Computed values

MgBe2Zn2S5 (R3m) | DFT-PBEsol | birefringence n∥ − n⊥ relative to the optic axis: 0.001
hexagonal LuCuO2 (P6_3/mmc, #194) | DFT-PBEsol | birefringence n∥ − n⊥ relative to the optic axis: -0.155
tetragonal CaGa2SiN4 (I-42m, #121), at 6 GPa | DFT-r2SCAN (remark: doubtful: two programs disagree under PBEsol) | birefringence n∥ − n⊥ relative to the optic axis: -0.067
TaNO (I41md) | DFT-PBEsol (remark: doubtful: two programs disagree under PBEsol) | birefringence n∥ − n⊥ relative to the optic axis: -0.114
ZnCd3S4 (P-43m) | DFT-PBEsol | birefringence n∥ − n⊥ relative to the optic axis: 0.000
rhombohedral Ga4AlN5 (R3m, #160) | DFT-PBEsol | birefringence n∥ − n⊥ relative to the optic axis: -0.006
CdGa2O4 (P-42m) | DFT-r2SCAN (remark: doubtful: two programs disagree under PBEsol) | birefringence n∥ − n⊥ relative to the optic axis: -0.006
cubic Au3NbTe4 (P-43m, #215) | DFT (LDA) | birefringence n∥ − n⊥ relative to the optic axis: 0.000
trigonal HfSn2O6 (P-31m, #162), +2.4% uniaxial strain along [0001], other dimensions held | DFT-r2SCAN (remark: doubtful: two programs disagree under PBEsol) | birefringence n∥ − n⊥ relative to the optic axis: -0.050
cubic HgMg3Se4 (P-43m, #215) | DFT (LDA) | birefringence n∥ − n⊥ relative to the optic axis: 0.000
trigonal MgZn2F6 (P-31m, #162), at 8 GPa | DFT-r2SCAN (remark: doubtful: two programs disagree under PBEsol) | birefringence n∥ − n⊥ relative to the optic axis: -0.041
Ba2MgAlBO6 (R3m) | DFT-PBEsol (remark: doubtful: two programs disagree under PBEsol) | birefringence n∥ − n⊥ relative to the optic axis: -0.046
tetragonal Li7O2I3 (I4/mmm, #139) | r2SCAN+D4 (remark: doubtful) | birefringence n∥ − n⊥ relative to the optic axis: -0.018
cubic TiPdGe (F-43m, #216) | DFT-r2SCAN | birefringence n∥ − n⊥ relative to the optic axis: 0.000
rhombohedral SrCaNCl (R3m, #160) | DFT-r2SCAN (remark: doubtful: two programs disagree under PBEsol) | birefringence n∥ − n⊥ relative to the optic axis: -0.088
Mg5Zn2O7 (I4/mmm) | DFT-PBEsol | birefringence n∥ − n⊥ relative to the optic axis: -0.027